DFT results

Calculations on SrIrIO6 (space group P312) with r²SCAN yield an electron mass (in the ab plane) of 1.7 m_e and an electron mass (along c) of 0.92 m_e.
Calculations on NaCl-type GdS with r²SCAN yield a largest spin moment within a sphere of 7.03 μB.
With r²SCAN, we obtain for intermetallic YSc2Rh9 (space group R-3m) a plasma frequency of 4.01 eV, a rms Fermi velocity of 3.38 ×10⁵ m/s, a resistivity times mean free path of 11.1 ×10⁻¹⁶ Ω m², a lowest plasma frequency of 3.43 eV, a highest plasma frequency of 4.27 eV and a resistivity times mean free path along best axis of 10.3 ×10⁻¹⁶ Ω m².
With r²SCAN, we obtain for Sc6IrCu5 (space group Cmmm) an interband ε2 (0.5 eV) of 80, an interband ε2 (0.75 eV) of 29, an interband ε2 (1 eV) of 14, an interband ε2 (1.25 eV) of 8.1, an interband ε2 (1.5 eV) of 8.8 and an interband ε2 (2 eV) of 8.7.
With r²SCAN, we obtain for the nickel indium silicide Ni6InSi (space group P4/mmm) a states at the Fermi level per eV per atom of its element (Ni 3d) of 0.54, a states at the Fermi level per eV per atom of its element (In 5s) of 0.12, a states at the Fermi level per eV per atom of its element (In 5p) of 0.12 and a states at the Fermi level per eV per atom of its element (Si 3p) of 0.17.
With HSE, we obtain for CaGe(SO4)3 (space group R3c) a computed band gap of 4.70 eV.
With r²SCAN, we obtain for the silver copper fluoride AgCu2F5 (space group Cmcm) an elastic constant (C11) of 240 GPa, an elastic constant (C12) of 50.4 GPa, an elastic constant (C13) of 92.3 GPa, an elastic constant (C22) of 41.1 GPa, an elastic constant (C23) of 31.6 GPa and an elastic constant (C33) of 111 GPa.
Calculations on NbCo2B (space group P21/c) with r²SCAN (remark: metallic, and in good metals electrons carry most of the heat) yield a bulk over shear modulus of 1.61, a longitudinal sound speed of 7.19 km/s, a transverse sound speed of 4.19 km/s, a mean sound speed of 4.65 km/s, a Debye temperature of 626 K and a minimum lattice thermal conductivity of 1.8 W/(m K).
With r²SCAN, we obtain for A15 Nb3Os (space group Pm-3n) an absorption of a small sphere in water (400 to 700 nm) of 9.0 μm²/μm³ and an absorption of a small sphere in water (700 to 1350 nm) of 3.2 μm²/μm³.
In the lab, ZnSnAs2 (sphalerite) shows a band gap of 0.7 eV (298 K, high-temperature form, approximate). With HSE, we obtain for the zinc tin arsenide ZnSnAs2 (space group R3m) a computed band gap with spin-orbit coupling of 0.00 eV.
Calculations on the rubidium calcium indium telluride RbCaInTe3 (space group Cmcm) with r²SCAN+rVV10 yield an energy above hull of 40 meV/atom, a cohesive energy of 3.40 eV/atom, a density of 4.67 g/cm³ and a formation energy with spin-orbit coupling of -1.194 eV/atom.
With r²SCAN + spin-orbit coupling, we obtain for Sr2CdBiAs (space group Cmc21) a valence spin splitting of 53 meV, a valence spin splitting coefficient α of 2.0 eV Å, a conduction spin splitting of 44 meV and a conduction spin splitting coefficient α of 1.7 eV Å.
Calculations on intermetallic Sc6Zn2Ga (space group Immm) with r²SCAN yield a nearest neighbours (Zn–Zn) of 2.41 Å, a nearest neighbours (Sc–Zn) of 2.67 Å and a nearest neighbours (Sc–Ga) of 2.88 Å.
Calculations on intermetallic Hf3Ti4 (space group P63/m) with r²SCAN yield a states at Fermi level with spin-orbit coupling of 0.88 per eV per atom and a cohesive energy with spin-orbit coupling of 5.20 eV/atom.
With r²SCAN + spin-orbit coupling, we obtain for the strontium zinc zirconium selenide Sr2ZnZrSe5 (space group Cmc21) a valence split off energy of 0.31 eV, a valence spin splitting of 4 meV, a valence spin splitting coefficient α of 0.17 eV Å and a conduction spin splitting of 0.00 meV.
Calculations on the iron arsenide FeAs4 (space group C2/m) with r²SCAN yield an electron mass (at 9° from the normal to the bc plane) of 0.29 m_e, an electron mass (along b) of 0.33 m_e and an electron mass (at 9° from c) of 0.93 m_e.
With r²SCAN, we obtain for intermetallic LaY5Mg4 (space group P4/mmm) a plasma frequency of 2.93 eV, a rms Fermi velocity of 3.00 ×10⁵ m/s, a resistivity times mean free path of 18.8 ×10⁻¹⁶ Ω m², a lowest plasma frequency of 2.29 eV, a highest plasma frequency of 3.20 eV and a resistivity times mean free path along best axis of 16.1 ×10⁻¹⁶ Ω m².
With r²SCAN shifted to the HSE06 gap, we obtain for CmZnPO (space group R-3m) a computed onset above band gap of 0.67 eV, an onset of direct absorption at 10 per μm of 2.96 eV, a direct absorption at 589 nm of 0.093 per μm and an efficiency of an ideal solar cell 0.5 μm thick by direct absorption of 11.3 %.
Calculations on the cesium sodium plutonium oxide Cs2NaPu3O12 (space group R-3m) with r²SCAN+U yield a sizes of spin moments (with spin-orbit coupling, Pu) of 1.00 μB and a net spin moment (with spin-orbit coupling) of 0.97 μB per formula unit.
With HSE, we obtain for the sodium strontium tungsten fluoride Na2SrWF8 (space group Pmmm) a computed band gap of 3.08 eV.
Calculations on ScNi2Pt (space group P4/mmm) with r²SCAN yield a permittivity at 633 nm (ε1) of 6.1 and a permittivity at 633 nm (ε2) of 43.
With r²SCAN, we obtain for intermetallic Fe5NiIr4 (space group P4/mmm) an electrons per atom (filled shells, Fe 3d) of 6.5, a band centre from the Fermi level (filled shells, Fe 3d) of -3.85 eV, an electrons per atom (filled shells, Ni 3d) of 8.9, a band centre from the Fermi level (filled shells, Ni 3d) of -2.02 eV, an electrons per atom (filled shells, Ir 5d) of 8.1 and a band centre from the Fermi level (filled shells, Ir 5d) of -3.43 eV.
With r²SCAN, we obtain for the lanthanum nickel copper germanide La2Ni4CuGe3 (space group P-4m2) a resistivity times mean free path along worst axis of 21.7 ×10⁻¹⁶ Ω m².
Calculations on Ba2Au3ZnSn4 (space group P-4m2) with r²SCAN yield an absorption of a small sphere in water (400 to 700 nm) of 18 μm²/μm³ and an absorption of a small sphere in water (700 to 1350 nm) of 7.5 μm²/μm³.